Calculated properties

With DFT-r2SCAN, we obtain for the (012) surface of Fe2CuGe2 [Pmma] a work function of 4.67 eV.

Calculations on aurihydrargyrumite (Au6Hg5) with DFT-r2SCAN yield a net magnetization of 0.00 Bohr magnetons per atom.